{"compound": "HgCd₂O₃", "space_group": "R3̄m", "method": "r²SCAN", "mean atoms-in-molecules (AIM) charge on Hg [e]": 0.81, "mean atoms-in-molecules (AIM) charge on Cd [e]": 1.29, "mean atoms-in-molecules (AIM) charge on O [e]": -1.13}